ωB97X-D3(BJ) gives gaseous BCl2(NEt2)⁺ (doublet, cation of: dichloro(diethylamino)borane) a zero-point vibrational energy of 4.007 eV.
r2SCAN+rVV10 predicts that the etch step (*Si)2(*SiH)Si(NH2) + HF(g) → (*Si)2SiF(NH2) + *SiH2 (HF breaking the Si-Si dimer bond) on H/Si(100)-(2×1) with H-Si-Si-H dimers (computational cell spanning 1.18 nm² in the surface plane) (remark: its k-points omit Γ, so the gap may be too wide) has a computed E_g of the thin slab before reaction, surface states included of 1.67 eV, a computed thin-slab band gap including surface states at the transition state of 1.72 eV and a computed thin-slab energy gap with the products still on the surface, taking surface states into account of 1.72 eV.
r2SCAN meta-GGA gives S at the coincidence boundary between Rh (111) and TiN (001) (one solute atom per 1.00 nm², with TiN strained 2.4% and -0.8% to fit a 16:11 surface-cell match at 4.3° rotation) (remark: this method missed its lab check; an idealized interface, with no sites tried inside the TiN; the host has moments that may be an artifact) a Rice-Wang change in cleavage work per impurity atom (negative when embrittling), impurity left on the TiN side of the cleaved interface of -0.71 eV and a change in interfacial work of separation ΔW_sep per area, solute on the TiN side after fracture of -0.11 J/m².
LAK on r2SCAN geometries gives a Ga atom (bonded to 4 O; to 5 O without the defect; 2.45 Å from the defect) at an O vacancy (charge +2; the missing O was bonded to 3 In and 1 Ga; nearest metals In at 2.2 Å, In at 2.3 Å, In at 2.4 Å, Ga at 2.4 Å and In at 3.1 Å) in amorphous In-Ga-Zn oxide (In:Ga:Zn = 4:1:1) (remark: such values missed their lab check; a learned potential made the glass) a C_Q (e²qQ/h) of ⁷¹Ga of 10.5 MHz.
r2SCAN meta-GGA predicts that an O atom (of a hydroxyl; neighbours Ga at 1.94 Å (which has 4 O), Zn at 2.19 Å (4 O), Zn at 2.21 Å (4 O); H at 0.989 Å; 0.99 Å from the defect) at interstitial H (charge +1; as a hydroxyl; nearest metals Ga at 2.4 Å, Ga at 2.6 Å, Zn at 2.7 Å, Zn at 2.9 Å and In at 3.2 Å) in reduced-density amorphous InGaZnO₄ (ρ = 4.75 g cm⁻³) (remark: not checked against measurements; a learned potential made the glass; without the cell's charged background, about 0.2 eV higher per unit of positive charge; with the core hole its sign may differ) has an O 1s binding energy shift in the initial-state approximation, relative to the O mean in the pristine film of 1.18 eV and an initial-state oxygen 1s core-electron binding energy minus that of the same atom without the defect of 1.69 eV.
r2SCAN+rVV10 predicts that tetrakis(ethylmethylamido)hafnium adsorbed on a full inhibitor layer of butylphosphonic acid (bound by BuPO3H2 → PC4H10O3* + ½ H2; 5.4 per nm²), less one molecule per cell, on bare Cu(111) (1.48 nm² cell) (remark: the reference layer relaxed to a lower form) has a smallest adsorbate–inhibitor H–H separation of 2.27 Å, a vertical position of the precursor's Hf atom relative to the topmost non-hydrogen atom of the unperturbed layer, positive above of 4.0 Å and a Q_Bader(adsorbate) of 0.01 e.
LAK on r2SCAN geometries predicts that an O atom (bonded to 1 In, 1 Ga and 1 Zn; to 1 In, 1 Ga and 2 Zn without the defect; 3.40 Å from the defect) at an O vacancy holding one H (charge -1; as H on metal; the missing O was bonded to 1 In and 2 Ga; nearest metals In at 1.6 Å, Ga at 1.7 Å, Ga at 2.0 Å, Zn at 3.4 Å and In at 3.8 Å) in amorphous In-Ga-Zn-O (In:Ga:Zn = 1:2:1) (remark: such values missed their lab check; a learned potential made the glass; metals trap two of the electrons, and in HSE06 such forms are almost never as stable as charge +1) has a ¹⁷O QCC (C_Q) of 4.13 MHz.
transition-state theory on r2SCAN-D4//PBE0-D3(BJ) predicts that the gas-phase reaction Te(tBu)2 + H2O → Te(tBu)(OH) + isobutane (remark: not checked against measurements; the barrier from the reactants' complex may be much higher) has a lg(k′/s⁻¹) at 200 °C and 100 Pa coreactant partial pressure, pseudo-first-order of -19.9, a lg(k′/s⁻¹) at 300 °C and 100 Pa coreactant partial pressure, pseudo-first-order of -15.9 and a lg(k′/s⁻¹) at 400 °C and 100 Pa coreactant partial pressure, pseudo-first-order of -13.1.